Computed values

PBE0-D3(BJ)//ωB97X-D3(BJ) predicts that the gas-phase dissociative ionization e⁻ + SiH3(iPr) → SiH3⁺ + iPr + 2 e⁻ (remark: not checked against measurements) has a thermodynamic energy threshold E_thr at 0 K of 11.46 eV.